Simulation summary

formula, symmetry, case, functional, remark, result
wurtzite Al0.67Sc0.33N with B on 16.7% of the cation sites, -, "(0001) film at 0% biaxial strain, one quasi-random Al24Sc16B8N48 cell, single domain", PBEsol, not checked against measurements, "e33 2.71 C m⁻²; e31 -0.70 C m⁻²; e15 -0.20 C m⁻²; effective piezoelectric stress coefficient e31,f of a clamped film -2.55 C m⁻²"
vapor-phase conversion of MoO₂Cl₂ and SiH(CH₃)₃ into MoH(O)₂Cl and SiCl(CH₃)₃ by exchange of ligands, -, -, ωB97X-D3(BJ), -, "ΔS‡(298 K, 1 bar) relative to separated reactants on the singlet surface -171.2 J/(mol K); ZPE contribution to ΔH‡ relative to the separated reactants on the singlet surface 3.6 kJ mol⁻¹"
"near-interfacial V_O in an amorphous Al₂O₃/InGa₃Zn₂O₈ bilayer, both layers amorphous", -, "5.0 Å from interface 1 in a-InGa₃Zn₂O₈, coordinated by 2 Ga and 2 Zn, EF at the a-InGa₃Zn₂O₈ VBM, chemical potential referenced to O₂ molecules", HSE06, one site in one model; includes a wider rearrangement of the stack; not checked against measurements, "ΔEf, charge state +1 1.22 eV; ΔEf, charge state 0 3.28 eV"
*WOCl₄ + *SiCl₃ → *WOCl₃ + *SiCl₄ on Si-terminated tetragonal-phase WSi₂(112), -, -, RPBE//rev-vdW-DF2, this method puts whole depositions too far uphill; the surface itself rearranges, ΔE of reaction with adsorbates at infinite separation 0.38 eV
"InGaZnO₄ (amorphous, 6.9 surface OH per nm²)", -, "C atom (bonded to 3 H and C; one of 4 alike) of intact adsorbed Si(OEt)4, 0.86 nm⁻² coverage", PBEsol ΔSCF on r2SCAN+rVV10 geometries, "not checked against measurements; one small patch, and a learned potential made the glass; the surface is metastable, as it has a lower form; partly dissociated, with a bond stretched by over 18%; a bond of the surface opens", core-level C 1s binding-energy shift (relative to C bonded to 3 H and C in gaseous Si(OEt)4) -1.07 eV
electron-impact cracking of WOI gas to WI⁺ + O + 2e⁻, -, -, ωB97M-V//ωB97X-D3(BJ), not checked against measurements, reaction threshold energy from thermochemistry at 0 K 15.02 eV
Cu₂O(100) with 5.6 bridging OH/nm² (model of native copper oxide), -, "trimethoxy(propyl)silane adsorbed, surface cell area 1.43 nm²", transition-state theory on optB88-vdW//r2SCAN+rVV10, not checked against measurements, Arrhenius E_des for intact molecular desorption at 250 °C 1.08 eV; log10(k_des/s⁻¹) for molecular desorption at 150 °C 6.6; log10(k_des/s⁻¹) for molecular desorption at 250 °C 9.1; log10(k_des/s⁻¹) for molecular desorption at 350 °C 10.7; log10(k_des/s⁻¹) for molecular desorption at 450 °C 11.9
single aluminum adatom on the aluminum-terminated (210) face of CsCl-structured RuAl, -, ideal surface with the energetically preferred termination, PBEsol, not checked against measurements; uses lower magnetic states in which it wasn't relaxed, effective energy of formation at 300 °C with respect to the bulk stoichiometric crystal 0.29 eV
amorphous Al2O3 with 7.2 OH per nm², -, "surface Al atom (bonded to 5 O, and to O of the adsorbate; 2.0 Å below the adsorbate-free surface's top heavy atom) beside intact adsorbed iPrOH, coverage 0.90 per nm²", r2SCAN on r2SCAN+rVV10 geometries, "one small patch, and a learned potential made the glass; the surface is metastable, as it has a lower form", "Al Bader charge (ground state) 2.52 e; Bader atomic charge q(Al) in the core-hole final state, hole charge counted 2.98 e"
aqueous-phase conversion of [Sb(OH)₄]⁻ to [SbF(OH)₃]⁻ by HF with release of H₂O, -, -, LC-ωPBE-D3(BJ)/SMD//B3LYP-D4 with no outer waters, "not checked against measurements, and ωB97M-V/SMD's mean absolute error on binding constants is 8.1 log units", logarithm of the equilibrium constant (log_10 K) at 25 °C 12.7
pseudomorphic Co overlayer on Pt(110), -, overlayer coverage Θ = 1 monolayer, r2SCAN+rVV10, the slab's magnetism may be an artefact, "work function, φ 4.40 eV; shortest interfacial bond length to substrate Pt 2.50 Å; atoms-in-molecules (AIM) charge per atom of the first layer 0.56 e; top-layer spin magnetic moment per atom (Hirshfeld, absolute value) 2.30 μ_B; surface-layer d-band centre with respect to the Fermi level -1.77 eV"
I atom loss from gas-phase SiBrI⁻ to give SiBr⁻, -, -, ωB97M-V//ωB97X-D3(BJ), not checked against measurements, 0 K dissociation energy 3.18 eV
Ge dangling bond (backed by two O and one Ge) with added F near the interface of GeO2 on Ge(001) (model 2), -, "d_int = 1.2 Å (in a-GeO₂, from interface #1)", HISS, one site in one model; shallow levels aren't counted; a lower structure may be missing, charge state stable for all Fermi levels in the Ge band gap 0.00 e
4H-silicon carbide, P6₃mc, "pair made of an As-for-Si substitution and a vacant C site, 4H polytype, charge +2, spin 1/2, on the hexagonal site of C and the hexagonal site of Si, about C3v symmetry, nucleus: As with 3 C at 1.95 Å, part of the defect and with the most spin", r2SCAN on HSE06 geometries, the isotropic part lacks core polarization; in a test radical the isotropic part was over 25% off the all-electron value, "isotropic hyperfine coupling to arsenic-75 1233 MHz; b(⁷⁵As) (anisotropic hf term, A∥ = a + 2b) 90.3 MHz"
"β-Si₃N₄(0001) (6.0 NH₂/nm², 6.0 NH/nm²)", -, "Br atom (no bond to the surface; accepting 4 H bonds from N) of reacted HBr (split into Br (with no bond to the surface) and H (on N)), 0.67 nm⁻² coverage", PBEsol ΔSCF on r2SCAN+rVV10 geometries, not checked against measurements; other products may be lower, chemical shift ΔEb of the bromine 3d5/2 binding energy relative to bromine bonded to hydrogen in HBr vapour -6.04 eV
the gas-phase ion-pair formation e⁻ + Si(O)MeF → Si(O)Me⁺ + F⁻ + e⁻, -, -, r2SCAN-D4//ωB97X-D3(BJ), not checked against measurements, reaction threshold energy from thermochemistry at 0 K 11.27 eV
Langmuir–Hinshelwood step acac(a) + N₂H₄(a) → Hacac(a) + NH₂NH(a) over Mo(110), -, "Hacac: acetylacetone (enol), acac: acetylacetonate", harmonic transition-state theory on RPBE//rev-vdW-DF2, -, log10 of the reverse reaction rate per site in s⁻¹ at unit coverages and 300 °C 6.7
interstitial oxygen in amorphous Ga₂O₃, -, "site-averaged, EF at the CBM, relative to ½O₂", HISS, "a learned potential made the glass; not checked against measurements, and a related check on crystals missed", ΔEf (charge 0) 1.02 eV; ΔEf (charge -2) -3.18 eV
reaction Al(CH2CHCH2)(N(CH3)2)2* → Al(N(CH3)2)2* + CH2CHCH2* on Al/Rh-terminated RhAl(110), -, -, harmonic transition-state theory on RPBE//rev-vdW-DF2, -, "200 °C forward rate constant, log10(k/s⁻¹) 6.9; 300 °C forward rate constant, log10(k/s⁻¹) 8.0; 400 °C forward rate constant, log10(k/s⁻¹) 8.9; log10 of the reverse reaction rate per site in s⁻¹ at unit coverages and 300 °C 2.8; log10 of the reactive sticking probability at 300 °C -4.8"
the gas-phase reaction B(NEtMe)3 + HF → BF(NEtMe)2 + HNEtMe, -, -, r2SCAN-D4//PBE0-D3(BJ), not checked against measurements; the barrier from the reactants' complex may be much higher, "enthalpy of activation at 298 K (one step, relative to separated reactants) 33.6 kJ mol⁻¹"
AbC CbA-stacked bilayer HfSe₂ with antiparallel layer orientation, -, "under a normal load of 2 GPa, stacking sequence read from the bottom, uppercase = anion", HSE06-D3(BJ) on r2SCAN+rVV10 geometries, "not checked against measurements; sensitive to the layer spacing, which this method didn't relax", energy (enthalpy) with respect to AbC AcB stacking 187.79 meV per unit cell
gas-phase negative ion formation via e⁻ + In(SiCl₃)Cl₂ → In(SiCl₃)Cl + Cl⁻, -, -, ωB97M-V//ωB97X-D3(BJ), not checked against measurements, reaction threshold energy from thermochemistry at 0 K 0.25 eV
clean Ru(0001), -, "reaction [C2H3O2]* + Ru(tmm)(CO)3 → [C2H3O2]Ru(tmm)(CO)2* + CO (Ru(tmm)(CO)3 = tricarbonyl(trimethylenemethane)ruthenium) at a full inhibitor layer of acetic acid (bound by AcOH → C2H3O2* + ½ H2; 7.6 per nm²), surface cell area 1.57 nm²", r2SCAN+rVV10, an unconfirmed saddle, Bader charge of the reacting O atom at the transition state -1.24 e; Bader charge of the reacting Ru atom at the transition state 0.92 e; Bader charge of the reacting C atom at the transition state 1.13 e
non-crystalline ZrO₂ layer over a non-crystalline Al₂O₃ underlayer, -, Al atom (bonded to 4 O at 1.82 to 2.05 Å; 1.8 Å from the defect's centre; 0.1 Å into the amorphous Al2O3 from the interface) at an O vacancy (charge 0; 0.6 Å into the amorphous ZrO2 from the interface) in a stack, r2SCAN ΔSCF on HSE06 geometries, atoms' shifts narrowly missed their lab check; one small model of the interface; the frozen core made Al's shifts 12% off in test molecules, Al 2p BE shift vs. the same atom without the defect -0.76 eV